Calculated properties

[LaCl2(H2O)7]+ in aqueous media, capped square antiprismatic, singlet; B3LYP-D4/C-PCM with no outer waters; minimum bond length r_min(La–Cl): 2.951 Å; longest bonded La–Cl distance: 3.066 Å; d_min(La–OH2): 2.639 Å; longest La–O(H2O) bond: 2.678 Å